Calculated properties

Q: What does RPBE//rev-vdW-DF2 give for N2H4 adsorbed on Ru(0001) precovered with 2.5 acac per nm² (1.59 nm² cell, acac: acetylacetonate) (remark: the same calculation in rev-vdW-DF2 missed its lab check on clean surfaces)?
A: The energy of adsorption (negative = exothermic) is -0.94 eV.

Task: estimate the GGA-PBEsol result for the P21/c monoclinic phase of HfO2 with Ce dopants occupying 6.25% of cation sites (zero pressure, one Hf30Ce2O64 SQS) (remark: not checked against measurements).
Answer: energy relative to the polar o-phase (Pca2_1) -45.4 meV per formula unit